{"formula": "glassy InGaZnO₄", "case": "Zn atom (neighbours O at 1.88, 1.90 and 2.02 Å; H at 1.73 Å; nearest metal Zn at 2.71 Å; 1.73 Å from the defect) at interstitial H (charge 0; as H on metal; nearest metals Zn at 1.7 Å, Zn at 1.7 Å, Ga at 3.1 Å, Ga at 3.2 Å and Zn at 3.4 Å)", "xc": "LAK on r2SCAN geometries", "remark": "a learned potential made the glass; the structure isn't a minimum in HSE06; this form is never the stable one in HSE06", "s-orbital spin population in the atom's PAW sphere [electrons]": -0.008, "p-projected spin density integrated over the atomic PAW sphere [electrons]": 0.010, "d-orbital spin population in the atom's PAW sphere [electrons]": 0.058}